Simulation summary

| formula | functional | remark | reaction energy with each species adsorbed separately [eV] |
|---|---|---|---|
| elementary step Al(C2H5)3Br* → Al(C2H5)2Br* + C2H5* on Al-terminated γ-phase TiAl(110) | rev-vdW-DF2 | this method puts whole depositions too far uphill | -0.47 |